{"formula": "amorphous WO3 with 4.1 OH per nm² (a model of tungsten's native oxide)", "case": "reaction C6H11* + H2O → C6H12O + H* at a full inhibitor layer of 3-hexyne (bound by hexyne + H* → C6H11*; 2.7 per nm²), 1.46 nm² cell, gas at 10 Pa", "xc": "transition-state theory on HSE06-D3(BJ)//r2SCAN+rVV10", "remark": "r2SCAN+rVV10 missed its lab check on layers' densities and losses; an approximate top, which may be no true saddle; one patch of a glass that a learned potential made; the loss may only thin the layer; with estimated vibrations", "log10 of the net rate per site in s⁻¹, ignoring competing reactions (150 °C)": -24.0, "log10 of the net rate per site in s⁻¹, ignoring competing reactions (250 °C)": -18.9, "log10 of the net rate per site in s⁻¹, ignoring competing reactions (350 °C)": -15.5, "log10 of the net rate per site in s⁻¹, ignoring competing reactions (450 °C)": -13.0}
{"formula": "amorphous HfO2 with 6.7 OH per nm²", "case": "HfCl4 adsorbed on a full inhibitor layer of 1-hexyne (bound by BuCCH + OH* → C6H9* + H2O; 5.0 per nm²), 1.19 nm² cell", "xc": "optB88-vdW//r2SCAN+rVV10", "remark": "not checked against measurements; one patch of a glass that a learned potential made", "molecular adsorption energy (negative if bound) [eV]": -0.63}
{"formula": "clean Cu(100) surface", "case": "MoCl5 adsorbed on a full inhibitor layer of (dimethylamino)trimethylsilane (bound by SiMe3(NMe2) → SiC5H14N* + ½ H2; 2.0 per nm²), less one molecule per cell,, surface cell area 1.01 nm², p = 10 Pa", "xc": "transition-state theory on optB88-vdW//r2SCAN+rVV10", "remark": "not checked against measurements; with estimated vibrations", "log10 of the equilibrium fractional coverage by the intact molecule, ignoring reactions (400 °C)": 0.0}
{"formula": "a-SiO2 (4.1 OH/nm²)", "case": "reaction O-H* + Ru(EtCp)(NC4H4) → O-Ru(EtCp)* + pyrrole (Ru(EtCp)(NC4H4) = (ethylcyclopentadienyl)(pyrrolyl)ruthenium) at a full inhibitor layer of (dimethylamino)trimethylsilane (bound by SiMe3(NMe2) + H* → SiC3H9* + C2H7N; 2.8 per nm²), 1.45 nm² periodic slab model", "xc": "optB88-vdW//r2SCAN+rVV10", "remark": "not checked against measurements; one patch of a glass that a learned potential made; the slab has a lower form", "transition-state energy (relative to the separated reactants) [eV]": -0.07, "activation barrier (from the adsorbed state) [eV]": 0.78, "shift of the transition-state energy by the inhibitor (inhibited less uninhibited surface, each at its best site) [eV]": 0.71, "reaction energy (from the separated reactants to the separated products) [eV]": 0.93}
{"formula": "a-Si2N2O with mixed termination (1.7 NH2 + 3.4 OH + 3.4 NH per nm²)", "case": "bis(cyclopentadienyl)ruthenium adsorbed, 1.18 nm² periodic slab model", "xc": "ωB97M-V//r2SCAN+rVV10", "remark": "not checked against measurements; one patch of a glass that a learned potential made; the slab has a lower form", "molecular adsorption energy (negative if bound) [eV]": -0.87}
{"formula": "clean W(110) surface", "case": "reaction [C6H6N]* + HfCp2Me2 → Me* + [C6H6N]Hf(C5H5)2Me* (HfCp2Me2 = bis(cyclopentadienyl)dimethylhafnium) at a full inhibitor layer of aniline (bound by aniline → C6H6N* + ½ H2; 2.7 per nm²), 1.48 nm² periodic slab model", "xc": "rev-vdW-DF2//r2SCAN+rVV10", "remark": "not checked against measurements", "reaction energy (from the separated reactants to the adsorbed products) [eV]": -0.84}
{"formula": "Ru(0001) + (2×2)-O_hcp at θ = 1/4", "case": "tricarbonyl(trimethylenemethane)ruthenium adsorbed on a full inhibitor layer of aniline (bound by aniline → C6H6N* + ½ H2; 4.0 per nm²), 1.76 nm² periodic slab model", "xc": "transition-state theory on r2SCAN+rVV10", "remark": "not checked against measurements; with estimated vibrations", "log10 of the rate constant of molecular desorption in s⁻¹ (150 °C)": 12.5}
{"formula": "clean TiN(100) surface", "case": "reaction C5H9O2* → C4H9* + CO2 at a full inhibitor layer of pivalic acid (bound by tBuCOOH → C5H9O2* + ½ H2; 3.9 per nm²), 1.78 nm² periodic slab model", "xc": "r2SCAN+rVV10", "remark": "this method missed its lab check on layers' densities and losses; the path was followed in a higher electronic state", "reaction energy (to the adsorbed products) [eV]": 2.62, "desorption energy of the gaseous product [eV]": 0.22}
{"formula": "clean Mo(110) surface", "case": "reaction MoF6 → MoF6* (between the inhibitors) at a full inhibitor layer of butanal (bound by butanal → C4H7O* + ½ H2; 5.9 per nm²), less one molecule per cell,, surface cell area 1.54 nm², p = 10 Pa", "xc": "transition-state theory on optB88-vdW//r2SCAN+rVV10", "remark": "not checked against measurements; from a constrained structure, not a true saddle; the adsorbed precursor is ionized, so this holds only at about one per cell; the top may be a constrained point on the way into the layer; with estimated vibrations", "log10 of the rate constant of the reaction from the adsorbed state in s⁻¹ (400 °C)": 7.0}
{"formula": "a-Al2O3 (7.2 OH/nm²)", "case": "reaction MoCl5 → MoCl4* + Cl* at a full inhibitor layer of phenylphosphonic acid (bound by PhPO3H2 + OH* → PC6H6O3* + H2O; 3.6 per nm²), surface cell area 1.11 nm², p = 10 Pa", "xc": "transition-state theory on rev-vdW-DF2//r2SCAN+rVV10", "remark": "not checked against measurements; a higher saddle may lie on the way; an unconfirmed saddle; one patch of a glass that a learned potential made; the slab has a lower form; with estimated vibrations", "log10 of the rate constant of the reaction from the adsorbed state in s⁻¹ (400 °C)": -12.5}
{"formula": "amorphous Si3N4 with 4.3 NH2 and 4.3 NH per nm², carrying the product of Mo(MeCp)(CO)2(NO) → Mo(MeCp)(CO)(NO)* + CO", "case": "H2 adsorbed, 1.16 nm² periodic slab model", "xc": "r2SCAN+rVV10", "remark": "one patch of a glass that a learned potential made; the reference surface relaxed to a lower form; the slab has a lower form", "change in the cell's dipole moment on adsorption (positive if its positive end points outward) [e Å]": 0.02, "zero-point correction to the adsorption energy [eV]": 0.08}
{"formula": "clean NiAl(110) surface", "case": "reaction Hf(NEtMe)4 → Hf(NEtMe)3* + NEtMe* (Hf(NEtMe)4 = tetrakis(ethylmethylamido)hafnium), surface cell area 0.92 nm², p = 10 Pa", "xc": "transition-state theory on optB88-vdW//r2SCAN+rVV10", "remark": "r2SCAN+rVV10 missed its lab check on sticking probabilities; crowded by its periodic images", "log10 of the rate constant of the reaction from the adsorbed state in s⁻¹ (250 °C)": 7.1}
{"formula": "hydroxylated monoclinic ZrO2(-111), with 4.5 bridging OH per nm², carrying the product of Ru(C6H6)(chd) → Ru(C6H6)* + chd", "case": "H2 adsorbed, 1.33 nm² periodic slab model", "xc": "r2SCAN+rVV10", "shortest distance from the molecule's H to the surface's Zr [Å]": 2.57, "net Bader charge of the adsorbed molecule [e]": 0.00}
{"formula": "wz-CoO(0001) with 5.7 bridging OH nm⁻², as a model of the native oxide on cobalt", "case": "H2 adsorbed on a full inhibitor layer of 3-hexyne (bound by hexyne + H* → C6H11*; 2.8 per nm²), 1.40 nm² periodic slab model", "xc": "optB88-vdW//r2SCAN+rVV10", "remark": "r2SCAN+rVV10 missed its lab check on layers' densities and losses; this method nearly closes the oxide's gap", "molecular adsorption energy (negative if bound) [eV]": -0.08}
{"formula": "disordered RuO2 layer on Ru(0001), with 3.8 OH per nm² (a model of ruthenium's native oxide)", "case": "reaction Zr(NMe2)4 → C8H23N4Zr* + H* (by C-H scission; Zr(NMe2)4 = tetrakis(dimethylamido)zirconium), 1.57 nm² cell", "xc": "RPBE//r2SCAN+rVV10", "remark": "not checked against measurements; its electronic state is in doubt; one patch of a glass that a learned potential made", "reaction energy (from the separated reactants to the adsorbed products) [eV]": -0.22}
{"formula": "amorphous MoO3 with 4.1 OH per nm² (a model of molybdenum's native oxide)", "case": "reaction O-H* + Ru(EtCp)2 → O-Ru(EtCp)* + EtCpH (Ru(EtCp)2 = bis(ethylcyclopentadienyl)ruthenium) at a full inhibitor layer of (dimethylamino)trimethylsilane (bound by SiMe3(NMe2) + H* → SiC3H9* + C2H7N; 2.7 per nm²), less one molecule per cell,, 1.46 nm² cell", "xc": "optB88-vdW//r2SCAN+rVV10", "remark": "not checked against measurements; one patch of a glass that a learned potential made", "reaction energy (from the separated reactants to the adsorbed products) [eV]": -0.56, "reaction energy (from the separated reactants to the separated products) [eV]": 1.05}